| formula | space group | system | method | remark | substitution energy [eV] |
|---|---|---|---|---|---|
| AgCu6 | I4/mmm | In substituting for Ag, 1 in 5 | SevenNet-0 (machine-learned potential) | - | -0.05 |
| ordered Sn0.5Ge0.125Si0.375 | Amm2 | P_{Ge} defect, 1/4 substitution | DFT-LDA | doubtful: it includes the strain energy of another functional's geometry | 0.20 |
| silver tetracyanoborate | P-43m | Cr_{B} defect, 1/4 substitution | GGA-PBEsol | - | 3.86 |
| BaLaAgS3 | Cmcm | Sb substituting for S (5-fold site), 1 in 18 | r²SCAN+D3(BJ)-ATM | - | 3.26 |
| Rb2CaCdF6 | Fm-3m | Hg_{Cd} defect, 1/4 substitution | rMS-RPBEl | doubtful: it includes the strain energy of another functional's geometry | 2.49 |
| ordered In0.4Al0.6Sb | Cm | Hg_{In} defect, 1/6 substitution | r2SCAN meta-GGA | doubtful | 1.03 |
| kesterite-type copper zinc tin sulfide | - | Mn_{Zn} defect, 1/4 substitution | GGA-PBEsol | - | 0.64 |
| BaCa2MgSi2O8 | P-3 | Ga_{Si} defect, 1/6 substitution | r²SCAN+rVV10 | doubtful: it includes the strain energy of another functional's geometry | 6.40 |
| CaZnSbH | R-3m | Te_{Sb} defect, 1/8 substitution | HSE06 hybrid DFT | doubtful: it includes the strain energy of another functional's geometry | 0.28 |
| Fe3CoP4 | Pm | Pt_{Co} defect, 1/4 substitution | PET-OMat-S (machine-learned potential) | - | 0.85 |
| cesium chromium triiodide | Pbcn | Se_{I} defect (site 1 of 2), 1/24 substitution | HSE06 hybrid DFT | doubtful: it includes the strain energy of another functional's geometry | 0.90 |
| Heusler MnCo2Ge | - | Cd_{Mn} defect, 1/8 substitution | r2SCAN meta-GGA | - | 2.86 |